Simulation summary

T2-phase NaNbO₃ by DFT-r2SCAN → minimum coincidence cell area A_min on GaN(0001) for misfit up to 2% 53 Å², misfit strain for the best simple lattice match to GaN(0001) 5.8 %
I4/mmm VNi₃(001) on top of R3̄c AlF₃(011̄2) by r²SCAN+rVV10 → shortest interatomic distance across the interface 1.97 Å, dipole potential step across the interface -0.230 eV
ZrSe₂/WSe₂ heterobilayer by r²SCAN+rVV10 with HSE06 band edges → CBM of ZrSe₂ relative to WSe₂ -1.36 eV
Li dissolved in Al at 750 K by DFT-r2SCAN → grain boundary segregation free energy -0.216 eV, grain boundary segregation energy for the lowest-energy site -0.215 eV, volume misfit of the solute atom 0.277 Å³
Pm-3m PdCu3(110) on Immm RbO(011) by r²SCAN+rVV10 → shortest interatomic distance across the interface 2.07 Å, dipole potential step across the interface 3.31 eV
PtSeTe/HfSe₂ heterobilayer by HSE06 with r²SCAN's spin-orbit shift (remark: unreliable, as it has next to no gap) → theoretical band gap Eg of HfSe₂ 1.13 eV, theoretical band gap Eg of PtSeTe 1.13 eV
Fm3̄m TaN(100) on top of P3₁21 Te(101̄0) by r²SCAN+rVV10 → shortest interatomic distance across the interface 2.84 Å, dipole potential step across the interface -1.65 eV
Fm3̄m TaC(100) on top of Fm3̄m K₂O(111) by r²SCAN+rVV10 (remark: this method failed a lab check: work of separation) → ideal work of separation (W_sep) 0.405 J/m²
monolayer WSSe (S side down) on a Ti(0001) electrode by r²SCAN+rVV10 (remark: the sheet didn't stay whole) → unrelaxed W_sep 2.31 J/m², vertical distance between the monolayer and the surface 2.01 Å, WF of the contact 4.66 eV, vacuum level change (sheet-covered minus bare surface) -0.646 eV
I4̄2d CuAlS₂(101) on top of P4₂/mnm MgF₂(110) by r²SCAN+rVV10 → ideal work of separation (W_sep) 0.702 J/m², shortest interatomic distance across the interface 1.72 Å, dipole potential step across the interface 0.795 eV
Pm-3m Ti3AlN(110) on R32 Ga7Te10(01-12) by r²SCAN+rVV10 with HSE06 band edges (remark: this method failed a lab check: a barrier's change between two metals on one substrate) → Ec − EF at the interface 0.851 eV, EF − Ev at the interface 0.637 eV
P3̄m1 CaCd₂Sb₂(0001) on top of R3̄c Al₂O₃(0001) by r²SCAN+rVV10 → ideal work of separation (W_sep) 1.43 J/m², shortest interatomic distance across the interface 2.57 Å, dipole potential step across the interface 0.0117 eV
I4/mcm CuAl2(110) on C2/m Pt3Si(11-1) by r²SCAN+rVV10 → ideal work of separation (W_sep) 3.89 J/m², shortest interatomic distance across the interface 2.43 Å, ΔΦ (CuAl₂ relative to Pt₃Si) -0.954 eV
Im-3m Na(100) on P6/mmm CoSn(10-10) by r²SCAN+rVV10 → ideal work of separation (W_sep) 1.32 J/m², shortest interatomic distance across the interface 2.76 Å, ΔΦ (Na relative to CoSn) -1.73 eV
Fm3̄m CoSi₂(111) on top of R3̄m Sb₂Te₂Se(0001), fit 2 by r²SCAN+rVV10 (remark: this method failed a lab check: work of separation) → ideal work of separation (W_sep) 0.438 J/m²
Sr2CdWO6 (P21/c) by DFT-HSE06 → theoretical lowest direct bandgap 4.76 eV
Cmc2₁ Ca₃Ti₂O₇(100) grown on Fd3̄m Ge(100) by r²SCAN+rVV10 with HSE06 band edges → VBM of Ca₃Ti₂O₇ relative to Ge -3.85 eV, CBM of Ca₃Ti₂O₇ relative to Ge -0.489 eV
Fm3̄m TiN(100) on top of P6₃/mmc Zr₂N₂S(0001) by r²SCAN+rVV10 (remark: this method failed a lab check: work of separation) → ideal work of separation (W_sep) 1.83 J/m²
I222 Ag₂BaSnSe₄(001) grown on R3̄m B₆O(011̄2) by r²SCAN+rVV10 with HSE06 band edges → VBM of Ag₂BaSnSe₄ relative to B₆O 1.27 eV, CBM of Ag₂BaSnSe₄ relative to B₆O -0.665 eV
Pm3̄m Ni₃Ge(100) on top of Pm3̄m SrTiO₃(100) by r²SCAN+rVV10 → shortest interatomic distance across the interface 1.92 Å, dipole potential step across the interface 0.900 eV
Pm3̄m CoAl(110)/Ia3̄ La₂O₃(110) interface by r²SCAN+rVV10 with HSE06 band edges (remark: this method failed a lab check: a barrier's change between two metals on one substrate) → Ec − EF at the interface 1.60 eV, EF − Ev at the interface 3.31 eV
ZnS(001) with a Mo overlayer by DFT-r2SCAN → energy per unit interface area 1.47 J/m²
Cd₄OS₃ (P4̄3m), (221) slab by DFT-r2SCAN → E_surf 0.60 J/m²
film of Al(111) on Al₂O₃(0001) (corundum type) by r²SCAN+rVV10 → interface distance d_int 2.19 Å